DFT results

BaRuO3 (P63mc), F substituting for O, 16.7% F
functional: HSE06 hybrid DFT
density of states within about 0.4 eV of the Fermi level: 0.222 states/eV per atom

Mn5Nb4Ta (P4/mmm)
functional: DFT (PBEsol)
volume: 14 Å³/atom

Sb2Ga2O4SeS (I4mm)
functional: r2SCAN0
computed band gap: 2.5 eV

KIBr2 (R-3m)
functional: SCAN
electron effective mass: 0.73 m_e

Zn2CdMg2Se5 (Imm2), (1 0 0) face, 6.2-Å-thick slab
functional: r2SCAN meta-GGA
ionization potential: 6.0 eV

Ca3Mg4La (P4/mmm), (110) surface, 5.5 Å film
functional: r2SCAN meta-GGA
mean distance to the nearest neighbour: 3.291 Å
distance between the film's outermost nuclei: 3.594 Å
shortest distance between two atoms: 3.264 Å

Mg5In6Ga (Immm)
functional: r2SCAN meta-GGA
volume: 23 Å³/atom

KCNSe (Pbcm), (0 1 0) face, 6.7-Å-thick slab
functional: HSE06@PBE
computed band gap: 4.7 eV

TlMoOI4 (C2)
functional: r2SCAN+rVV10
remark: not the ground state
lattice constant a: 14.28 Å
lattice constant b: 4.014 Å
lattice constant c: 8.187 Å
density: 6.109 g/cm³
mean distance to the nearest neighbour: 2.555 Å
β of the conventional cell: 107.3 °

ZnHg7Te8 (Amm2), substitutional aluminum on the mercury site (Al_Hg) (site 2 of 4), 1/14 substitution
functional: BEEF-vdW
remark: doubtful: it includes the strain energy of another functional's geometry
substitution energy: -0.5 eV

Cr2La2C3 (C2/m), substitutional iron on the chromium site (Fe_Cr), 1/8 substitution
functional: DFT-LDA
density of states within about 0.4 eV of the Fermi level: 0.682 states/eV per atom

Pd2IrMg6 (P-3m1), (10-10) face, 7.9-Å-thick slab
functional: DFT (PBEsol)
surface energy: 1.2 J/m2

HfCrCN (P3m1), neutral carbon vacancy (V_C) (site 2 of 3), cell size N_atoms = 48
functional: r2SCAN+rVV10
density of states within about 0.4 eV of the Fermi level: 0.221 states/eV per atom
spin polarisation near the Fermi level: 20.65 %
net spin moment of the cell: 32.45 μB
largest spin moment on one atom: 2.554 μB

AlPt2Ti2Sb (I-42d)
functional: revTPSS
computed band gap: 0.8 eV

V4CrMn (P4/mmm), (110) surface, 8.1 Å film
functional: r2SCAN+rVV10
density of states within about 0.2 eV of the Fermi level: 0.980 states/eV per atom

B5P2AsSb2 (C2), (1 0 0) face, 15.3-Å-thick slab
functional: HSE06 hybrid DFT
ionization potential: 5.1 eV

GaInSeTe (P3m1), neutral selenium vacancy (V_Se) (site 2 of 3), 36-atom host supercell, chemical potentials taken from the elemental phases
functional: r2SCAN+D3(BJ)
formation energy: 3.3 eV

Fe2Ta2LaSr3O12 (P1), substitutional fluorine on the oxygen site (F_O) (site 3 of 12), doped with 4.17% fluorine
functional: r2SCAN meta-GGA
lattice constant a: 5.676 Å
lattice constant b: 5.668 Å
lattice constant c: 7.958 Å
mean distance from the doped site to its 2 nearest neighbours: 2.169 Å
change in volume per atom: 1.034 %

Mg3Y3RhCuZn (P3), La substituting for Y, 1 in 9
functional: BEEF-vdW
density of states within about 0.4 eV of the Fermi level: 0.783 states/eV per atom

V2Ta16N9 (C2/m), closely spaced dopants
functional: r2SCAN meta-GGA
shortest distance between the two V atoms: 2.936 Å

Fe5Co3PtNi (P4mm), (110) surface, 5.8 Å film
functional: HSEsol
density of states within about 0.2 eV of the Fermi level: 0.234 states/eV per atom
spin polarisation near the Fermi level: 23.90 %
largest spin moment on one atom: 3.497 μB

zircon lutetium vanadate, substitutional gold on the vanadium site (Au_V), 1/8 substitution
functional: r2SCAN+rVV10
substitution energy: 12.7 eV

β1-AlCu3, substitutional ruthenium on the aluminum site (Ru_Al), 1/8 substitution
functional: r2SCAN meta-GGA
lattice constant a: 5.782 Å
mean distance from the doped site to its 8 nearest neighbours: 2.527 Å
change in volume per atom: 0.007 %

Sn7Rh5 (I4mm), neutral rhodium vacancy (V_Rh) (10-fold site), cell size N_atoms = 36
functional: rev-vdW-DF2
density of states within about 0.4 eV of the Fermi level: 0.439 states/eV per atom

Al5PSb4 (I-4)
functional: r2SCAN meta-GGA
remark: doubtful: it includes the strain energy of another functional's geometry
formation energy: -0.3 eV/atom

MgCd3Zn2O6 (Pm), Fe substituting for Zn (site 1 of 2), 1 in 4
functional: r2SCAN meta-GGA
substitution energy: 0.4 eV

ZrHfN (P3m1), substitutional carbon on the nitrogen site (C_N), 1/9 substitution
functional: WC
density of states within about 0.4 eV of the Fermi level: 0.761 states/eV per atom

YBa2S3, (010) surface slab, around 13 Å in thickness, indices relative to the ordered structure's axes, outermost S exchanged for Te
functional: HSE06 hybrid DFT
computed band gap: 0.0 eV

PtCo3W2Ti2Si8 (C2/m)
functional: DFT (PBEsol)
volume: 13 Å³/atom

ZrNbCN (Pmm2), neutral Zr vacancy (next to 2 C and 4 N), 32-atom cell
functional: r2SCAN meta-GGA
density of states within about 0.4 eV of the Fermi level: 0.315 states/eV per atom

W (Im-3m), Bi substituting for W, 1 in 32
functional: OFR2
density of states within about 0.4 eV of the Fermi level: 0.486 states/eV per atom

In2V3TiC2 (P3m1)
functional: DFT (PBEsol)
lattice constant a: 3.005 Å
lattice constant c: 13.64 Å